{"formula": "tetragonal HgSnAs2 (mercury tin arsenide)", "sg": "P-4m2", "case": "(001)-oriented surface", "xc": "learned potential, on a structure that it relaxed and DFT didn't", "hydrogen adsorption energy predicted by a machine-learning interatomic potential on a structure optimised by the potential rather than by DFT [eV]": 1.06, "CO adsorption energy from a machine learning potential (structure relaxed with that potential, not DFT) [eV]": -0.13, "H adsorption energy minus CO adsorption energy from a machine-learned potential (geometry optimised with that potential, not DFT) [eV]": 1.19}
{"formula": "monoclinic Nb2S3 (niobium sulfide)", "sg": "P2_1/m", "case": "(10-1)-oriented surface", "xc": "learned potential, on a structure that it relaxed and DFT didn't", "hydrogen adsorption energy predicted by a machine-learning interatomic potential on a structure optimised by the potential rather than by DFT [eV]": 0.53}